Calculated properties

Compound; Symmetry; Case; Functional; Atomic volume [Å³/atom]
Mo3Sb7; Im-3m, no. 229; at 4 GPa; DFT-PBE; 21.8
TaS; P63/mmc, no. 194; -; DFT-r2SCAN; 15.3
ordered TlMg0.5Zn0.5H3; Fm-3m, no. 225; -; DFT-PBE; 12.9
Al2NP; P3m1, no. 156; (0001) biaxial strain, ε = -1.5%; DFT-PBE; 14.9